DFT results

At the MACE-MPA-0 (machine-learned potential) level, hafnon (hafnium(IV) silicate) (under uniaxial strain of +1% in the [001] direction, other dimensions fixed) shows an energy relative to the unstrained cell of 1.662 meV/atom and a uniaxial stress, positive in tension of 4.781 GPa.
According to AM05, triclinic GaAlLi2Se2Te2 (No. 1) has an electron effective mass of 0.19 m_e.
According to MVS, orthorhombic Cr2Se2ClI (No. 25) (ε_biax = +3% in the (001) plane, all other strains zero) has a magnetic moment of 1.00 μB/atom.
At the SevenNet-0 (machine-learned potential) level, Hf3CrN4 (R-3m) shows a formation energy of -1.43 eV/atom.
According to SevenNet-l3i5 (machine-learned potential), Cd5Hg2S7 (R3m) has a bulk modulus of 52 GPa.
According to r²SCAN, monoclinic SrBaGe2Se4 (No. 10) (at the lattice parameters of BaSrSn2Se4) has a bulk modulus of 33 GPa.
At the SevenNet-l3i5 (machine-learned potential) level, Mo3Si4C7 (R3m) (remark: without LO-TO splitting) shows a highest zone-center phonon of 894 cm-1.
According to MS-B86bl, tetragonal Pd5MnIn4 (No. 123) (at the lattice parameters of Mg4MnPd5) has a spin polarisation near the Fermi level of -11.11 % and a largest spin moment on one atom of 3.969 μB.